InBiCa2S5 [#36] was studied in PBEsol, where its electron effective mass m* equals 0.27 mₑ.
Within mBEEF, PbHg2STe2 [Imm2] (remark: doubtful) is found to have an electron effective mass m* of 0.53 mₑ.